Computed values

* oxidative addition (OA) saddle point of the gas-phase reaction Rh(CH2CHCH2)(CO)2 + N2H4 → Rh(CH2CHCH2)(NH2)2(CO)2, singlet-state reaction: ωB97X-D3(BJ) (remark: spin-contaminated) length of the N-N bond being cleaved 2.01 Å, Mayer bond order (MBO) of the N–N bond being broken 0.57, Rh-N distance of the shorter forming bond 2.00 Å, Mayer bond order of the shorter incipient Rh-N bond 0.64, transition-state Rh-N separation for the longer forming bond 2.23 Å, rhodium–nitrogen Mayer bond order, longer forming bond 0.53
* the reactant complex of the gas-phase oxidative addition IrH(PF3)3 + N2H4 → IrH(NH2)2(PF3)3, singlet: ωB97X-D3(BJ) length of the N-N bond cleaved in the reaction 1.43 Å, Mayer bond index of the scissile N–N bond 1.05, Ir–N distance for the shorter bond formed in the reaction 2.26 Å, Mayer bond order of the shorter Ir-N bond formed in the reaction 0.35, r(Ir–N) for the longer of the bonds formed in the reaction 3.12 Å, Mayer bond order (MBO) of the longer Ir–N bond made in the reaction 0.00